Computed values

Formula, System, Method, Remark, Stable charge across the gap of amorphous InGaZnO4 [e]
Ga substituting for Al near the a-Al2O3/a-InGaZnO4 interface, "d = 0.4 Å from interface 2 into a-Al2O3, local coordination 4 × O", r2SCAN meta-GGA, one site in one model; shallow levels aren't counted, 0.00
C_O+F near the a-SiO2/a-InGaZnO4 interface (model 2), "in the amorphous InGaZnO4, 1.9 Å away from interface 1", HSE06 hybrid DFT, one site in one model; shallow levels aren't counted; includes a wider rearrangement of the stack; its depth differs with its charge, 5